{"compound": "HgMgS2", "space_group": "No. 186", "method": "WC", "calculated lowest direct bandgap [eV]": 0.741}
{"compound": "GeSnO4", "space_group": "P-4m2", "method": "GW (G0W0 from PBE)", "calculated lowest direct bandgap [eV]": 1.762}
{"compound": "SnSi4Ge11", "space_group": "No. 6", "system": "ε_biax = +2% in the (010) plane, all other strains zero", "method": "r²SCAN", "energy difference ΔE with respect to the unstrained lattice [meV per atom]": 9.795, "mean in-plane stress (negative in compression) [GPa]": 3.498}
{"compound": "Cr2SbTe", "space_group": "No. 187", "system": "(0001) in-plane biaxial strain of +1.2%", "method": "SevenNet-0 (machine-learned potential)", "cell volume per atom [Å3/atom]": 21.9}
{"compound": "gallium nitride", "system": "(11-20) in-plane biaxial strain of +3.6%", "expt.": "unstrained GaN (P63mc): band gap 3.45 eV (298 K, direct)", "method": "GW (G0W0 from PBE)", "calculated electronic band gap [eV]": 2.13}
{"compound": "HfMoN2", "space_group": "No. 187", "method": "r²SCAN", "ΔHf [eV per atom]": -1.03}
{"compound": "Ga3B2P3Sb2", "space_group": "No. 160", "system": "at 2 gigapascals", "method": "GGA-PBE", "cell volume per atom [Å3/atom]": 19.5}
{"compound": "rock salt hafnium carbide", "space_group": "No. 225", "method": "SevenNet-l3i5 (machine-learned potential)", "cell volume per atom [Å3/atom]": 12.6}